Cd3ZnSe2Te2 (Amm2), neutral Cd-on-Te antisite, 32-atom cell / HISS / theoretical maximum bandgap in the neighbourhood of the Fermi energy: 1.203 eV / theoretical HOMO-LUMO gap: 1.203 eV
AlB₄N₅ (#44), carbon substituting for nitrogen (next to 3 B), 1 in every 25 substituted / DFT-HSE06 / theoretical maximum bandgap in the neighbourhood of the Fermi energy: 2.774 eV / theoretical HOMO-LUMO gap: 1.527 eV / net spin magnetisation per cell: 1 Bohr magnetons / maximum atom-resolved spin moment: 0.319 Bohr magnetons